Simulation summary

Within r2SCAN meta-GGA, Sr2Pt3Ge (R-3m, #166) is found to have a hyperbolic bandwidth of 0.00 eV and an average interband ε₂ between 800 and 2500 nm of 38.